DFT results

Calculations on HfZr2SnS8 (C2/m) (+3% isotropic strain within the (001) plane) with PBE yield a lattice parameter a of 13.15 Å, a cell length b of 7.632 Å, a c lattice constant of 7.431 Å, a density of 4.049 g/cm³, a mean nearest-neighbour (NN) spacing of 2.588 Å and a shortest Sn–X distance (X in the first shell) of 2.607 Å.
With PBE, we obtain for Lu4TiO4Se4 (C2/m) a lattice parameter a of 15.40 Å, a cell length b of 3.637 Å, a c lattice constant of 9.484 Å, a density of 7.975 g/cm³, a mean nearest-neighbour (NN) spacing of 2.298 Å and a conventional unit cell angle β of 117.9 degrees.
With PBEsol, we obtain for NbZrO4 (P-4m2) (-1.2% isotropic strain within the (001) plane) a lattice parameter a of 3.516 Å, a c lattice constant of 5.093 Å, a density of 6.545 g/cm³, a mean nearest-neighbour (NN) spacing of 2.046 Å, a shortest Zr–X distance (X in the first shell) of 2.063 Å and a maximum distance from Zr to its first-shell neighbors of 2.063 Å.
Calculations on MnCoV4O8 (I-4) with PBE+U yield a lattice parameter a of 6.130 Å and a c lattice constant of 8.515 Å.
With rev-vdW-DF2, we obtain for AlB2N3 (Cm) a lattice parameter a of 13.03 Å, a cell length b of 2.641 Å, a c lattice constant of 7.454 Å, a density of 2.705 g/cm³, a mean nearest-neighbour (NN) spacing of 1.513 Å and a conventional unit cell angle β of 119.9 degrees.
Calculations on Y2ScInN4 (I-4m2) with PBE yield a lattice parameter a of 4.792 Å, a c lattice constant of 9.467 Å, a density of 6.012 g/cm³, a mean nearest-neighbour (NN) spacing of 2.331 Å, a shortest N–X distance (X in the first shell) of 2.270 Å and a maximum distance from N to its first-shell neighbors of 2.463 Å.
With PBEsol, we obtain for B1 cadmium(II) oxide (at p = 6 GPa) a lattice parameter a of 4.629 Å, a density of 8.601 g/cm³, a mean nearest-neighbour (NN) spacing of 2.314 Å, a shortest Cd–X distance (X in the first shell) of 2.314 Å, a maximum distance from Cd to its first-shell neighbors of 2.314 Å and a dilatation ΔV/V of -3.647 %. When CdO (cubic, Fm-3m) at ambient pressure is measured, a = 4.698 Å. When CdO (rock-salt, Fm-3m) at ambient pressure is measured, the density is 8.15 g/cm³.
Calculations on CsCrTa2O7 (Pmc21) with PBE+U yield a lattice parameter a of 11.38 Å, a cell length b of 5.207 Å and a c lattice constant of 5.435 Å.
With LDA, we obtain for TiO (titanium monoxide) (P42/mmc) (at p = 10 GPa) a lattice parameter a of 3.060 Å, a c lattice constant of 4.799 Å, a density of 4.721 g/cm³ and a mean nearest-neighbour (NN) spacing of 1.944 Å. As measured, TiO (phase not stated) at ambient pressure has a density of 4.95 g/cm³ (298 K).
Calculations on Ge3Si5 (Cm) (-1.5% isotropic strain within the (100) plane) with r2SCAN yield a lattice parameter a of 14.29 Å, a cell length b of 3.844 Å, a c lattice constant of 6.295 Å, a density of 3.467 g/cm³, a mean nearest-neighbour (NN) spacing of 2.347 Å and a shortest Si–X distance (X in the first shell) of 2.301 Å.
Calculations on MgZnSi2O6 (R3) with PBEsol yield a lattice parameter a of 4.754 Å, a c lattice constant of 13.70 Å, a density of 4.494 g/cm³ and a mean nearest-neighbour (NN) spacing of 1.818 Å.
With LDA, we obtain for In2S3 (I41/amd) (-0.5% biaxial strain in the (001) plane) a lattice parameter a of 7.529 Å, a c lattice constant of 32.43 Å, a density of 4.709 g/cm³, a mean nearest-neighbour (NN) spacing of 2.493 Å, a shortest In–X distance (X in the first shell) of 2.453 Å and a maximum distance from In to its first-shell neighbors of 2.660 Å. In experiments on unstrained In2S3 (β, I41/amd), a = 10.72 Å and the density is 4.61 g/cm³.